First-principles data

| Compound | Space group | Case | Theory | Remark | Result |
|---|---|---|---|---|---|
| antipolar orthorhombic (Pbca) HfO2 with Si on 6.25% of the cation sites and uncompensated vacancies on 1.56% of the O sites | - | stress-free, one quasi-random Hf30Si2O63 cell | DFT (PBEsol) | not checked against measurements | shortest cell edge in the pseudocubic setting 4.981 Å; bpc (apc ≤ bpc ≤ cpc) 5.050 Å; pseudocubic long-axis length 5.197 Å |
| amine-functionalized monoclinic HfO₂(001) bearing 3.8 bridging NH₂ and 3.8 bridging OH groups per square nanometer | - | Cl atom (in Cl3Hf; bonded to Hf; accepting an H bond from N; one of 2 alike) of the adsorbed product of the step N-H* + HfCl4 → N-HfCl3* + HCl, at a coverage of 0.95/nm² | r2SCAN+rVV10 | the surface is metastable, as it has a lower form; the product may have lower forms | Cl-Hf bond distance 2.41 Å; r(H···A) as hydrogen-bond acceptor from N–H 2.57 Å; z coordinate relative to the highest non-hydrogen atom of the slab without adsorbate 1.9 Å |
| α-Al₂O₃ | R3̄c | Ge(Al)–V(Al) complex, charge +1, spin 3/2, about C3 symmetry, nucleus: O with 3 Al at 1.87 to 1.94 Å, with the most spin, mean of 3 alike | HSE06 hybrid DFT | a state with opposed spins is lower; the ground state is unsure | Fermi contact hyperfine coupling a_iso of ¹⁷O -16.0 MHz; axial component of the ¹⁷O hyperfine tensor, (A∥ − A_iso)/2 -40.8 MHz; CQ(¹⁷O) -13.2 MHz; asymmetry of the EFG tensor 0.22; atomic spin population (Voronoi partitioning) 0.790 electrons; Ns↑ − Ns↓ in the atom's PAW sphere 0.012 electrons |
| a-InGaZnO₄ (cooling rate 270 K/ps) | - | O atom (bonded to 2 In and 2 Zn; 3.48 Å from the defect) at interstitial H (charge -1; as a hydroxyl; nearest metals Zn at 2.5 Å, In at 2.5 Å, In at 2.7 Å, Zn at 2.7 Å and Zn at 2.8 Å) | r2SCAN meta-GGA | not checked against measurements; a learned potential made the glass; the structure isn't a minimum in HSE06; it may ionize in a larger cell; metals trap two of the electrons, and in HSE06 such forms are almost never as stable as charge +1; includes a lasting rearrangement of the glass; without the cell's charged background, about 0.2 eV higher per unit of positive charge; with the core hole its sign may differ | initial-state ΔBE(O 1s) vs. the O mean in the defect-free film 0.02 eV; initial-state ΔBE(O 1s) vs. the same atom without the defect 0.02 eV |
| otherwise H-covered Si(110) | - | reaction Si2H6(g) → Si2H5* + H* (dissociative adsorption; Si2H5 goes to the Ge atom and H to the Si atom) at two bonded surface atoms (bare Si and bare Ge), 1.25 nm² cell | transition-state theory on rev-vdW-DF2//r2SCAN+rVV10 | r2SCAN+rVV10 missed its lab check on barriers | log10 of the rate constant in s⁻¹ from the adsorbed state at 800 °C 10.2; log10 of the rate constant in s⁻¹ from the adsorbed state at 1000 °C 10.5 |
| [Mn(NH₃)₂(H₂O)₄]³⁺ in aqueous solution | - | spin quintet, in an octahedral ligand field | ωB97M-V/SMD//B3LYP-D4 with no outer waters | - | ε_HOMO -11.326 eV; LUMO energy (may be a diffuse state) -2.297 eV; continuum solvation free energy ΔG_solv -1919.1 kJ mol⁻¹; total dipole moment (COM origin) 2.90 D |
| beta-Si3N4 | P63/m | Pb on Si's site, charge 0, atom: N with 2 Si at 1.69 Å and 1 Pb at 2.06 Å, 2.1 Å from the defect | HSE06 ΔSCF on r2SCAN geometries | such values missed their lab check | N 1s XPS chemical shift vs. the equivalent site in the defect-free crystal -0.59 eV; N 1s binding energy minus its site-averaged value in the defect-free lattice -0.49 eV |
| substitutional H at a top-layer Si site of the Si-terminated C54-TiSi₂(111) surface | - | axes a < b < c, H sits at the side of the vacancy, whose formation is included | BEEF-vdW on rescaled rev-vdW-DF2 geometries | the same calculation in rev-vdW-DF2 missed its lab check on pure metals; the clean surface is partly reconstructed | substitution energy (H taken from gaseous ½ H2, Si returned to solid Si) 0.19 eV; segregation energy relative to the equivalent site 4.4 Å below the surface (negative if this site is favored) -1.91 eV |
| gaseous MoBr(CO)4⁻ | - | singlet, anion of: bromotetracarbonylmolybdenum | ωB97X-D3(BJ) | - | E_ZPE 0.925 eV |
| clean W(110) surface | - | reaction hexyne → C6H9* + H* (by C-H scission; hexyne = 3-hexyne), 1.13 nm² supercell | RPBE//r2SCAN+rVV10 | not checked against measurements | energy of the adsorbed products relative to the separated reactants, with surface annealing -3.02 eV |
| La5Ru2 | C2/c | r2SCAN structure, axes b < c < a | r2SCAN + SOC + Boltzmann transport with a constant mean free path | the same calculation in r2SCAN missed its lab check | 1/(e·abs(mean RH)) at 295 K 61.8 ×10²² cm⁻³; μH/λ at 295 K (mean free path λ in nm) 0.0324 cm²/(V s) |
| wurtzite Al₀.₇₅Sc₀.₂₅N alloyed with Y at 16.7% of the cation sites | - | (0001) film, equibiaxial strain -3%, one SQS realization, cell contents Al₂₈Sc₁₂Y₈N₄₈ | DFT (PBEsol) | the same calculation in r2SCAN+rVV10 missed its lab check | ordinary component of the high-frequency dielectric tensor, E ⊥ c 5.73; high-frequency relative permittivity ε∞ along c 5.91 |
| interstitial H near the interface of Si4O5N2 on Si(001) | - | 1.9 Å into the amorphous Si4O5N2 from interface 2, bonded to 1 N at charge +1, bonded to 1 Si at charge -1 | r2SCAN meta-GGA | one site in one model; one charge is only metastable; its depth differs with its charge; the same calculation in HSE06 missed its lab check | Fermi energy relative to the Si VBM at which charge states +1 and -1 are equally stable 0.80 eV |
| neutral Cl atom interacting with a neutral Lu atom in vacuum | - | lowest-energy state found, with respect to the isolated atoms | scalar-relativistic LDA | not checked against measurements | E_int at R = 0.3 Å 7060.6 eV; E_int at R = 0.35 Å 4708.5 eV; E_int at R = 0.4 Å 3258.5 eV; E_int at R = 0.45 Å 2300.2 eV; E_int at R = 0.5 Å 1643.0 eV; E_int at R = 0.6 Å 888.3 eV |
| Os | P6₃/mmc | unsupported (0001) film with a thickness of 1.51 nm, made, 7-monolayer film, J ∥ [112̄0], 300 K | PBEsol on rescaled r2SCAN geometries | not checked against measurements | Sharvin conductance per unit width 26.7 G₀/nm; ballistic conductance per unit cross-sectional area 1.38 ×10¹⁵ S/m²; Sharvin conductance per unit area relative to the bulk value 1.16; CRTA conductivity divided by the bulk value at identical τ 1.03 |
| Cu | Fm3̄m | complex of an interstitial B atom and a substitutional Cl_Cu defect, supercell size: 108 sites | r2SCAN meta-GGA | - | B–Cl distance in the lowest-energy configuration found 3.39 Å |
| AlH₂Cl* on Ir(111) | - | - | detailed balance with unit sticking on RPBE//rev-vdW-DF2 | the same calculation in rev-vdW-DF2 missed its lab check on binding energies; a bond is so stretched that an adsorbate may be little more than its pieces | lg(k_des/s⁻¹) at T = 200 °C -19.1; lg(k_des/s⁻¹) at T = 300 °C -12.9; lg(k_des/s⁻¹) at T = 400 °C -8.6 |
| rutile TiO₂ with 1 Ti replaced by Mg and 1 oxygen vacancy in a supercell of 12 formula units | - | lowest-energy config. found, stress = 0, SG Pm, ideal rutile axes a ≤ b | DFT (PBEsol) | the same calculation in r2SCAN+rVV10 missed its lab check; the cell is polar, so this may be a frozen ferroelectric's response; undoped rutile TiO2 comes out much too soft | soft-mode frequency ωs in the a direction 86 cm⁻¹; ω_soft (E ∥ b) 86 cm⁻¹; frequency of the c-polarised soft phonon 36 cm⁻¹; fractional soft-mode contribution to ε_ion along a 0.10; soft-mode dielectric strength normalised to the sum over all polar phonons (E ∥ b) 0.10; fractional soft-mode contribution to ε_ion along c 0.41 |
| GaEt3 adsorbed on bare Rh(111) | - | coverage 1.01 per nm², intact | r2SCAN+rVV10 | this method missed its lab check; at best metastable, as a reacted form is lower in r2SCAN+rVV10 | E_ads (negative for stable adsorption) -1.05 eV |
| Bi₂Ta₃S₆ | P6₃/mcm | crystal structure from r2SCAN | LAK + Boltzmann transport with a constant mean free path | the same calculation in r2SCAN missed its lab check | 1/(e·abs(mean RH)) at 295 K 0.411 ×10²² cm⁻³; μH/λ at 295 K (mean free path λ in nm) 4.34 cm²/(V s) |
| electron-induced dipolar dissociation of gaseous NbOBr into Br⁻ and NbO⁺ | - | - | PBE0-D3(BJ)//ωB97X-D3(BJ) | not checked against measurements | thermochemical reaction threshold ΔE(0 K) 7.81 eV |
| O dangling bond on an O with a single Hf neighbor near the interface of amorphous HfO₂ on single-layer WSe₂ | - | 1.3 Å into the a-HfO₂ from interface 1 | r2SCAN+rVV10 | one site in one model; the same calculation in HSE06 missed its lab check | Hubbard U of the defect level, U_eff, with q = 0 as the middle charge state -0.50 eV |
| NH adsorbed on NH-covered Mo(110) (initial coverage 7.1 per nm²) | - | surface cell area 1.12 nm² | rev-vdW-DF2 | this method missed its lab check on clean surfaces; the layer rearranges into a higher form than its reference, and a lower one may exist; the layer has a lower arrangement that the search missed; the search may have missed a lower arrangement of the layer | energy of formation from NH₃(g) and H₂(g) -1.02 eV; coverage-induced change in adsorption energy from the clean surface (positive if weaker) 0.43 eV |
| Ru(101̄1) slab with a CH₃C adsorbate layer | - | surface cell area 0.93 nm² | rev-vdW-DF2 | - | average formation energy per adsorbed species at 1.1 per square nanometre, relative to CH₄ and H₂ in the gas phase 0.43 eV; average formation energy per adsorbed species at 3.2 per square nanometre, relative to CH₄ and H₂ in the gas phase 0.48 eV; average formation energy per adsorbed species at 4.3 per square nanometre, relative to CH₄ and H₂ in the gas phase 0.57 eV; average formation energy per adsorbed species at 5.4 per square nanometre, relative to CH₄ and H₂ in the gas phase 0.65 eV; average formation energy per adsorbed species at 6.5 per square nanometre, relative to CH₄ and H₂ in the gas phase 0.71 eV; average formation energy per adsorbed species at 7.6 per square nanometre, relative to CH₄ and H₂ in the gas phase 0.78 eV |
| CH₂NH(a) → CH₂(a) + NH(a) on the (110) face of CsCl-prototype RuSi terminated by both Ru and Si | - | - | r2SCAN+rVV10//rev-vdW-DF2 | not checked against measurements | reaction energy for separately adsorbed reactants and products -0.11 eV |
| amorphous oxide with a metal composition of In:Ga:Zn = 2:2:1 | - | O atom (bonded to 1 In and 2 Ga at 1.83 to 2.19 Å), pristine, quenched model 6 | r2SCAN meta-GGA | such values missed their lab check; a learned potential made the glass; the sign means little, as η is near 1 | ¹⁷O quadrupolar coupling constant C_Q -2.48 MHz; asymmetry ηQ of the quadrupole coupling tensor 0.98 |
| OH-terminated α-cristobalite SiO₂(101), 4.9 single SiOH/nm² | - | reaction O-Mo(NtBu)2(NMe2)* + H → O-Mo(NtBu)2* + HNMe2 (ligand's removal by a hydrogen atom; following O-H* + Mo(NtBu)2(NMe2)2 → O-Mo(NtBu)2(NMe2)* + HNMe2; the grafted Mo is bonded to one O of the surface), 1.63 nm² surface cell | HSE06-D3(BJ)//r2SCAN+rVV10 | not checked against measurements | energy change on going from the separated reactants to the separated products -0.73 eV; energy of the adsorbed products relative to the separated reactants, before desorption -2.19 eV; E_des (product) 1.47 eV |
| beta-SiC | - | Moᵢ | r2SCAN with HSE06 band edges | a lower state may be missing; a further charge may be stable | lowest stable charge state 0.00 e |
| Si-O bond breaking by H2O in the water-solvated SiF₃-OSiF₃ cluster model of SiO₂ | - | in neat water with 3 additional explicit waters, associative route | r2SCAN-D4/SMD//B3LYP-D4 | this method missed its lab check | free energy of the pre-reaction complex with respect to the isolated reactants at 25 °C 12.7 kJ mol⁻¹; G(TS1) − G(separated reactants) for Si–O formation at 25 °C 16.2 kJ mol⁻¹; relative Gibbs energy of intermediate 1 (adduct, 25 °C, separated reactants = 0) -14.6 kJ mol⁻¹; relative free energy at 25 °C of the adduct formed as the second intermediate, with the sum of the isolated reactants set to zero -15.7 kJ mol⁻¹; G_rel of the 3rd TS (Si–O bond scission with H transfer, T = 25 °C, zero at isolated reactants) 5.8 kJ mol⁻¹; G_rel of the product complex (25 °C, reference: infinitely separated reactants) -9.5 kJ mol⁻¹ |
| hydrogenated amorphous silicon carbonitride (SiCN:H) with 21% H (modelled as Si46N32C26H28) | - | reaction Si-C + H2O → Si-OH + H-C of one molecule with one Si-C bond, at one 1.92 Å bond picked for a low transition state, with the attacked Si bonded to 2 N and 2 C, and the leaving C to 1 H and 3 Si at angles of 84°, 111° and 113° to the bond | r2SCAN+rVV10 | barely checked against measurements; the glass is a bond-switching model; other bonds change too; this glass's gap and easiest reactions may be those of defects; probably about 0.2 eV too low, to judge by coupled cluster on molecules; the highest of 2 saddles; a higher saddle may lie on the way; counted from a lower form of the glass | transition-state energy relative to the gas-phase molecule and pristine glass 0.45 eV |
| gaseous SiBr(OMe)3 | - | name: bromotrimethoxysilane | r2SCAN-D4//ωB97X-D3(BJ) | not checked against measurements; the ion is at best metastable | electron affinity E(optimized neutral) − E(optimized anion) -0.27 eV; anion VDE 1.96 eV |
| AsH3 adsorbed on Si(111), with one H on each top Si atom | - | coverage 0.87 per nm², intact | HSE06-D3//r2SCAN+rVV10 | not checked against measurements | E_ads (negative for stable adsorption) -0.22 eV |